{"formula": "orthorhombic cuprous iodide", "sg": "No. 62", "xc": "vdW-DF3-opt2", "density [g/cm³]": 6.09, "energy above competing phases [meV/atom]": 32, "experiment": "CuI (marshite, F-43m): density = 5.63 g/cm³"}
{"formula": "trigonal Na2Mo6Se3S3", "sg": "No. 147", "xc": "r2SCAN+rVV10", "density [g/cm³]": 5.72, "energy above competing phases [meV/atom]": 12, "cohesive energy [eV/atom]": 4.76}
{"formula": "Co2CuTe", "sg": "P4mm", "xc": "r²SCAN", "density [g/cm³]": 7.54, "energy above competing phases [meV/atom]": 144, "cohesive energy [eV/atom]": 3.83, "states at Fermi level [per eV per atom]": 0.60}
{"formula": "orthorhombic molybdenum digermanide", "sg": "No. 70", "xc": "r²SCAN", "density [g/cm³]": 8.72, "energy above competing phases [meV/atom]": 149, "cohesive energy [eV/atom]": 4.46, "states at Fermi level [per eV per atom]": 0.08, "experiment": "MoGe2 (β, MoSi2 type, I4/mmm): density = 8.91 g/cm³ (X-ray)"}
{"formula": "Mo2GaN", "sg": "P63/mmc", "xc": "r²SCAN", "density [g/cm³]": 9.04, "energy above competing phases [meV/atom]": 192, "cohesive energy [eV/atom]": 4.93, "states at Fermi level [per eV per atom]": 0.82}
{"formula": "orthorhombic KBa4Sb3", "sg": "No. 62", "xc": "r2SCAN+rVV10", "density [g/cm³]": 4.76, "cohesive energy [eV/atom]": 3.44}
{"formula": "hexagonal IrAl3", "sg": "No. 194", "xc": "r²SCAN", "density [g/cm³]": 7.43, "energy above competing phases [meV/atom]": -15, "cohesive energy [eV/atom]": 5.22, "states at Fermi level [per eV per atom]": 0.22}
{"formula": "orthorhombic Ti15Ga5Sn4", "sg": "No. 46", "xc": "r²SCAN", "density [g/cm³]": 6.14, "energy above competing phases [meV/atom]": 6, "cohesive energy [eV/atom]": 4.53, "states at Fermi level [per eV per atom]": 0.74}
{"formula": "hexagonal Zn3ScN3", "sg": "No. 194", "xc": "r²SCAN", "density [g/cm³]": 5.89, "energy above competing phases [meV/atom]": -9, "cohesive energy [eV/atom]": 3.90}
{"formula": "rhombohedral Ni4Ga2Ge5", "sg": "No. 166", "xc": "r²SCAN", "density [g/cm³]": 7.64, "energy above competing phases [meV/atom]": 61, "cohesive energy [eV/atom]": 4.16, "states at Fermi level [per eV per atom]": 0.34}
{"formula": "CuInSe2", "sg": "C2/m", "xc": "r2SCAN+rVV10", "density [g/cm³]": 5.94, "energy above competing phases [meV/atom]": 77, "cohesive energy [eV/atom]": 3.51, "states at Fermi level [per eV per atom]": 0.03, "experiment": "CuInSe2 (I-42d): cohesive energy = 3.239 eV per atom (mass spectrometry); CuInSe2 (chalcopyrite, I-42d): density = 5.77 g/cm³"}
{"formula": "monoclinic WO2", "sg": "P21/c", "xc": "r2SCAN+U", "density [g/cm³]": 10.46, "experiment": "density = 11.05 g/cm³"}
{"formula": "hexagonal FeWN2", "sg": "No. 194", "xc": "r²SCAN", "density [g/cm³]": 11.36, "cohesive energy [eV/atom]": 5.88, "states at Fermi level [per eV per atom]": 0.223}
{"formula": "RbPt8Si8", "sg": "P422", "xc": "r²SCAN", "density [g/cm³]": 9.64, "cohesive energy [eV/atom]": 5.58, "states at Fermi level [per eV per atom]": 0.188}
{"formula": "monoclinic GaZrF7", "sg": "No. 4", "xc": "r²SCAN", "density [g/cm³]": 4.42, "energy above competing phases [meV/atom]": 12, "cohesive energy [eV/atom]": 5.16}
{"formula": "Cr3Ru2Ge2", "sg": "P4/mmm", "xc": "r²SCAN", "density [g/cm³]": 8.31, "energy above competing phases [meV/atom]": 171, "cohesive energy [eV/atom]": 4.43, "states at Fermi level [per eV per atom]": 0.49}